Q: What does HSE06 on r2SCAN geometries give for an In atom (neighbours O at 2.06, 2.10, 2.14, 2.24 and 2.27 Å; nearest metal Zn at 3.22 Å; 2.65 Å from the defect) at interstitial H (charge +1; as a hydroxyl; nearest metals In at 2.5 Å, Ga at 2.6 Å, In at 2.7 Å, In at 2.7 Å and In at 2.7 Å) in amorphous In-Ga-Zn oxide (In:Ga:Zn = 3:1:1) (remark: such values missed their lab check, which had only other elements; a learned potential made the glass)?
A: The ¹¹⁵In nuclear quadrupole coupling constant (C_Q) is -208 MHz and the asymmetry ηQ of the quadrupole coupling tensor is 0.20.

Task: estimate the HSE06 on r2SCAN geometries result for an In atom (bonded to 7 O; to 6 O without the defect; 2.59 Å from the defect) at interstitial H (charge -1; as a hydroxyl; nearest metals In at 2.6 Å, In at 2.7 Å, In at 2.7 Å, In at 2.9 Å and In at 2.9 Å) in amorphous form of In2O3 (remark: such values missed their lab check, which had only other elements; a learned potential made the glass; metals trap two of the electrons, and in HSE06 such forms are almost never as stable as charge +1; includes a lasting rearrangement of the glass).
Answer: ¹¹⁵In nuclear quadrupole coupling constant (C_Q) 193 MHz